DFT results

Compound; Space group; System; Theory; Remark; Result
Cd4SeS3; P-43m; Fe substituting for Cd, 1 in 16; PBEsol; -; "net spin moment of the cell 4.074 μB; largest spin moment on one atom 3.144 μB"
β-Ge₃N₄; -; neutral F at an interstitial site (Fᵢ), calculated in a cell of 28 atoms; PBE+D3(BJ); doubtful; "net spin moment of the cell 0.439 μB; largest spin moment on one atom 0.085 μB"
In2PSb; P3m1; neutral Sb-on-In antisite (next to 1 P and 3 Sb), 36-atom cell; HSE06; doubtful; net spin moment of the cell 0.004 μB
hexagonal Mn₃Sn; P6₃/mmc, No. 194; substitutional Ga on the Sn site (Ga_Sn), substituted fraction x = 1/6; PBEsol; -; "net spin moment of the cell 28.98 μB; largest spin moment on one atom 1.649 μB"
tetragonal Rb₃Mn₂Cl₇; I4/mmm, No. 139; neutral native Mn interstitial (Mnᵢ), calculated in a cell of 24 atoms; AM05+U; doubtful: the moment doesn't fit the electron count, so bands are partly filled on this k-mesh; "net spin moment of the cell 24.34 μB; largest spin moment on one atom 4.629 μB"
monoclinic Mg₃NiF₈; P2/m, No. 10; neutral F-site vacancy (V_F) (site 3 of 4), calculated in a cell of 24 atoms; PBEsol; -; "net spin moment of the cell 3 μB; largest spin moment on one atom 1.420 μB"
trigonal GeSi₅; P3m1, No. 156; neutral Ge-site vacancy (V_Ge), calculated in a cell of 24 atoms; PBE; doubtful; "net spin moment of the cell 0.223 μB; largest spin moment on one atom 0.045 μB"
orthorhombic GeSiO₄; Pmn2₁, No. 31; substitutional N on the O site (N_O) (next to 1 Ge and 2 Si), dopant: N, 6.25%; LDA; -; "net spin moment of the cell 1 μB; largest spin moment on one atom 0.293 μB"
t-LaVO₄; -; substitutional N on the O site (N_O), dopant: N, 4.17%; rev-vdW-DF2+U; -; "net spin moment of the cell 1.002 μB; largest spin moment on one atom 0.516 μB"
orthorhombic AgAuO; Cmme, No. 67; substitutional Ni on the Au site (Ni_Au), substituted fraction x = 1/8; B3LYP; -; "net spin moment of the cell 1 μB; largest spin moment on one atom 0.929 μB"
4H-SiC; P63mc; Al substituting for Si (site 1 of 2), under +1% of biaxial strain in the (0001) plane, 1 in 16; PBE+D3; doubtful; "net spin moment of the cell 0.014 μB; largest spin moment on one atom 0.003 μB"
cubic TaCo₂; Fd3̄m, No. 227; substitutional Au on the Co site (Au_Co), substituted fraction x = 1/16; PBEsol; doubtful; net spin moment of the cell 2.955 μB